Calculated properties

CuCl2 (001), ligand transfer Cl* + HCOOH → HCOO* + HCl, which hands HCOO to a top Cu atom (originally bonded to 4 Cl), 1.67 nm² surface cell by r²SCAN+rVV10 (remark: a lower magnetic state may exist; the saddle may be that of another motion) -> r(O-Cu) at the TS, bond formed 1.94 Å, r(H-Cl) at the TS, bond formed 1.37 Å, hydrogen-oxygen distance in the transition-state geometry, for the bond that breaks 1.44 Å, chlorine-copper distance in the transition-state geometry, for the bond that breaks 4.69 Å, lower bound on the imaginary frequency of the transition state 39 cm-1
gas-phase dissociative electron attachment e⁻ + AlH2(tBu) → AlH2⁻ + tBu by PBE0-D3(BJ)//ωB97X-D3(BJ) (remark: not checked against measurements) -> thermodynamic threshold energy at 0 K 1.69 eV
gas-phase dissociative electron attachment e⁻ + ZnMe(hmds) → Zn(hmds) + CH3⁻, hmds: bis(trimethylsilyl)amido by ωB97M-V//ωB97X-D3(BJ) (remark: not checked against measurements) -> thermodynamic threshold energy at 0 K 3.25 eV
amorphous WO3 slab with a surface OH density of 4.1 per nm², modeling the native oxide on tungsten, (ethylcyclopentadienyl)(pyrrolyl)ruthenium adsorbed, 1.46 nm² supercell by HSE06-D3(BJ)//r²SCAN+rVV10 (remark: not checked against measurements; one patch of a glass that a learned potential made) -> non-dissociative adsorption energy (negative if bound) -1.60 eV
germanium (100)-(2×1) whose dimers each hold one OH and one hydrogen, with all OH on the same side of the row, etch step (*Ge)2(*GeH)Ge(OH) + HF(g) + H2O(g) → (*Ge)2(*GeH)GeF + H2O(g) + H2O(g) (HF replacing OH, with H2O as the proton's relay), at a site where one Ge atom starts bonded to O at 1.80, Ge at 2.44, Ge at 2.45, Ge at 2.51 Å, 1.28 nm² cell by transition-state theory on rev-vdW-DF2//r²SCAN+rVV10 (remark: r2SCAN+rVV10 missed its lab check on barriers; the products lie above the transition state) -> log10 of the unimolecular rate constant in s⁻¹ at 25 °C, adsorbed state to transition state 5.2, log10 of the unimolecular rate constant in s⁻¹ at 250 °C, adsorbed state to transition state 8.2, log10 of the unimolecular rate constant in s⁻¹ at 600 °C, adsorbed state to transition state 9.8
near-interface oxygen vacancy in a-Al2O3/a-InGaZn4O7, in the amorphous InGaZn4O7, 2.2 Å away from interface 1 by TASK (remark: one site in one model; a metastable level in HSE06; a lower structure may be missing; the same calculation in HSE06 missed its lab check) -> Fermi level above the amorphous InGaZn4O7 VBM at which charge states +2 and +1 have equal formation energy 1.20 eV
hydrogen-covered silicon (001)-2×1 surface with its in-plane lattice parameter changed by +1.5%, reaction Si2H6(g) + H* → SiH3* + SiH4(g) (exchange with a surface group; the molecule's Si atom gives one of its own H atoms to the leaving group, and takes the surface's) at a surface Si atom, 2.44 nm² surface cell by r²SCAN+rVV10 -> lower bound on the imaginary frequency of the transition state 51 cm-1
SiH(NMe2)3 adsorbed on amorphous SiO2 with 4.1 OH per nm², molecularly adsorbed at 0.69 per nm² by rev-vdW-DF2//r²SCAN+rVV10 (remark: the same calculation in r2SCAN+rVV10 missed its lab check; one small patch, and a learned potential made the glass; the surface is metastable, as it has a lower form) -> adsorption energy E_ads (negative = exothermic) -1.20 eV
amorphous In-Ga-Zn oxide (In:Ga:Zn = 1:3:6), O atom (neighbours Ga at 1.85 Å (which has 4 O), Ga at 1.87 Å (4 O), Zn at 2.02 Å (5 O); 2.61 Å from the defect) at interstitial H (charge 0; as H on metal; nearest metals Zn at 1.8 Å, Ga at 2.8 Å, Zn at 2.9 Å, Zn at 3.0 Å and Zn at 3.2 Å) by DFT-r2SCAN (remark: a learned potential made the glass; the structure isn't a minimum in HSE06; this form is never the stable one in HSE06) -> local s spin magnetization inside the PAW sphere 0.003 electrons, on-site p spin magnetisation within the PAW radius 0.044 electrons
the reactant complex of the gas-phase insertion SiH4 + GeH2 → GeH3SiH3, singlet by ωB97X-D3(BJ) -> interatomic distance R(Si-H) for the bond cleaved during the reaction 1.56 Å, Mayer bond order of the Si–H bond broken in the reaction 0.65, Si–Ge distance (bond formed in the reaction) 2.89 Å, Mayer bond order of the new Si–Ge bond made by the reaction 0.33, Ge–H distance (bond formed in the reaction) 1.83 Å, Mayer bond order of the new Ge–H bond made by the reaction 0.30
TiCl4 adsorbate on a hydroxylated TiO2(001) anatase surface with a terminal OH coverage of 4.7 per nm², molecularly adsorbed at 0.78 per nm² by HSE06-D3//r²SCAN+rVV10 (remark: not checked against measurements; the real surface's reconstruction is left out; a bond of the surface opens) -> adsorption energy E_ads (negative = exothermic) -1.72 eV
gas-phase fragmentation of ReO2Br⁺ to Br⁺ and neutral ReO2 by ωB97M-V//ωB97X-D3(BJ) (remark: not checked against measurements) -> E_diss at 0 K 6.03 eV
gas-phase dissociation SiMeCl3 → SiMeCl2 + Cl by PBE0-D3(BJ)//ωB97X-D3(BJ) (remark: not checked against measurements) -> bond dissociation energy at 0 K 4.69 eV
alpha-aluminum oxide, substitutional Mn impurity at the Al site, global-minimum configuration found for each charge state by DD-r²SCAN (remark: not checked against measurements) -> E(+1/0) - E_VBM 3.36 eV, dε(+1/0)/dP, referenced to the VBM 17 meV/GPa, d[E_C − ε(+1/0)]/dP 33 meV/GPa
single W atom on freestanding 1H-phase WSe2 monolayer with both Se atoms removed from each of two neighbouring columns, adsorption site, 77-atom periodic sheet by r²SCAN+rVV10 -> HOMO energy relative to the vacuum level on the atom's side -5.00 eV, E_LUMO − E_vac (atom side) -4.23 eV
bare C54-TiSi2(001), etch step ClF3(g) → ClF (near the surface, with no covalent bond to it) + F (on 1 Si and 1 Ti) + F (on 1 Ti) (ClF3 breaking its Cl-F bond), 1.57 nm² cell by r²SCAN+rVV10 (remark: not checked against measurements; no saddle was found; the surface is metastable, as it has a lower form) -> activation barrier relative to the initial state 0.00 eV